Calculated properties

Cl substituting for N (Cl_N) (6-fold site) in rhombohedral Ca₃Ta₃WN₈ in R3̄m, #166 (1 in every 16 substituted) was studied in DFT-PBEsol (remark: doubtful: the average over energy may be far from the value at the Fermi level itself, and can even change the other way), where its density of electronic states g(E) within roughly 0.4 eV on either side of the Fermi level equals 0.390 states/eV per atom.